First-principles data

Formula, Space group, Method, "Calculated excess of the least direct gap over the band gap, by the optimally tuned hybrid [eV]"
lanthanum oxysulfate, No. 15, "an optimally tuned hybrid (PBE-based, with a spin-orbit correction)", 0.18